Simulation summary

[LAK on r²SCAN geometries] non-crystalline In-Ga oxide of metal composition In:Ga = 1:2, O atom (bonded to 2 In and 2 Ga at 1.89 to 2.32 Å), quenched sample no. 6, free of defects (remark: such values missed their lab check; a learned potential made the glass): nuclear quadrupole coupling constant C_Q of ¹⁷O = -2.86 MHz